DFT results

r²SCAN gives Y2La4Sb3P (space group Amm2) a mean P–neighbor distance (9 nearest neighbors) of 3.216 angstrom.